First-principles data

compound; space group; method; K0 [GPa]
Cs2FI; P4/mbm; PBE; 10
In2GaAlO6; P-6m2; PBEsol; 192
ordered Cd0.75Hg0.25S0.25Te0.5Se0.25; Cm; PET-OMat-S+D3(BJ) (machine-learned potential); 42
ordered Ta0.5Nb0.5Mo0.5W0.5As4; Cm; PET-OMAD-S (machine-learned potential); 139
TaNbC; P3m1; PBEsol; 254
Li3NbTe3S; R3m; PET-OMAD-S (machine-learned potential); 9
TiTaAl4; Amm2; PET-OMAD-S (machine-learned potential); 122
ordered Cs0.5Rb0.5ZnBr3; P-6m2; PBEsol; 16